Calculated properties

Compound & System & Functional & Remark & Result \\
\hline
gaseous GaO2⁺ & triplet, cation of: gallium dioxide & r2SCAN-D4//ωB97X-D3(BJ) & the singlet is spin-contaminated, so the true gap is probably about twice this; a ground state's spin is unsure & singlet–triplet electronic energy gap (ES − ET) 0.04 eV \\
amorphous In-Ga-Zn oxide (In:Ga:Zn = 4:2:3) & O atom (bonded to 2 In and 2 Zn; 2.72 Å from the defect) at interstitial H (charge -1; as a hydroxyl; nearest metals Zn at 2.3 Å, Zn at 2.3 Å, Zn at 2.5 Å, In at 2.7 Å and In at 3.1 Å) & r²SCAN & such values missed their lab check; a learned potential made the glass; it may ionize in a larger cell; metals trap two of the electrons, and in HSE06 such forms are almost never as stable as charge +1; the sign means little, as η is near 1 & electric quadrupole coupling constant C_Q of the O-17 nucleus 2.17 MHz; electric field gradient asymmetry parameter 0.90 \\
alpha-Al₂O₃ & Rh interstitial defect, spin state with total moment 0 μB for defect charge +3 and 1 μB for defect charge +2, metastable form of the defect at charge +2 & HSE & such values missed their lab check & full width at half maximum of the emission band at 0 K for electron capture at charge +3 0.85 eV; luminescence band width at 0 K for capture of a hole by the defect with charge +2 0.79 eV \\
Pca2_1 Hf₀.₅Zr₀.₅O₂ (011) slab in vacuum (8 cation layers) & polar axis along c, alternating Hf and Zr planes, clean surfaces labeled by the as-cut polarization & r2SCAN+rVV10 & not checked against measurements; the film left that phase as it relaxed, and what it became depends on the search & CN_eff (cation layer 7 from the polarization's positive face) 6.5; CN_eff (cation layer 8 from the polarization's positive face) 5.6 \\
gas-phase reaction [Mo(OH)4]2 → 2 Mo(OH)4 & - & PBE0-D3(BJ) & not checked against measurements; a ground state's spin is unsure & enthalpy of dissociation at 298 K 175.9 kJ mol⁻¹; ΔrS(298 K, 1 bar) 221 J/(mol K) \\
pristine NiAl(110) & surface Ni atom (bonded to H, 6 Al and 4 Ni, and to B of the adsorbate; 0.1 Å below the adsorbate-free surface's top heavy atom) beside intact adsorbed BH3, at a coverage of 1.08/nm² & PBEsol ΔSCF on r2SCAN+rVV10 geometries & its lab check passed, but had no case like this & Ni 2p3/2 BE (vs. EF, one-point calibration to experiment) 852.89 eV; Ni 2p3/2 CLS relative to the substrate component 0.02 eV \\
melt-quenched amorphous InGaZnO₄ (quench rate 3 K/ps) & Zn atom (neighbours O at 1.99, 1.99 and 2.02 Å; H at 1.73 Å; nearest metal Ga at 3.08 Å; 1.73 Å from the defect) at interstitial H (charge -1; as H on metal; nearest metals Zn at 1.7 Å, Ga at 1.8 Å, Ga at 3.0 Å, Zn at 3.3 Å and Ga at 3.3 Å) & LAK ΔSCF on r2SCAN geometries & not checked against measurements; a learned potential made the glass; usually not the lowest form at this charge; includes a lasting rearrangement of the glass; without the cell's charged background, about 0.2 eV higher per unit of positive charge & Zn 2p XPS binding energy shift vs. the mean over Zn atoms in the defect-free film -0.26 eV \\
Si–Si cleavage step involving two HF molecules in aqueous silicon etching (cluster model SiH(SiH₃)₂-SiH₃) & 3 extra explicit H2O, [preassociated etchant] = 1 M, associative mechanism & LC-ωPBE-D3(BJ)/SMD//B3LYP-D4 & this method missed its lab check; the change with temperature is unreliable & decadic logarithm of the Eyring–Polanyi rate per bond in s⁻¹ at 80 °C with the pre-formed etchant complex at 1 mol dm⁻³ -10.5 \\
m-HfO₂ & H interstitial defect complexed with W on the Hf site, lowest-energy structure taken separately for each charge & DD-r2SCAN & not checked against measurements & relaxation volume in charge state +1 with the Fermi level at the valence band maximum -1.9 Å3; relaxation volume at charge +1, Fermi level at the bottom of the conduction band -0.7 Å3 \\
Mo(321) with adsorbed C₂H₆ & - & r2SCAN+rVV10//rev-vdW-DF2 & the same calculation in rev-vdW-DF2 missed its lab check & adsorption energy (negative values indicate binding) -0.51 eV; formation energy relative to CH₄(g) and H₂(g) 0.30 eV \\
cyclo[C(CHCH)CCHCHCH](ads) + O(ads) → cyclo[C(CCH)CCHCHCH](ads) + OH(ads) on Ir(211) & - & rev-vdW-DF2 & - & C-H bond length in the transition state (breaking bond) 1.49 Å; transition-state H–O distance for the bond being formed 1.27 Å; magnitude of the TS imaginary frequency with the slab atoms held fixed 1696 cm⁻¹; Bader charge on the adsorbate in the transition state (net) -1.09 e; zero-point energy correction to the forward activation energy -0.14 eV \\
the reaction TaI2* + H* → TaI* + HI* on Si-terminated TaSi2(10-12) & - & harmonic transition-state theory on r2SCAN+rVV10//rev-vdW-DF2 & the same calculation in rev-vdW-DF2 missed its lab check on barriers & log10(k_rev/s⁻¹) at 300 °C, per site at unit coverages 12.0 \\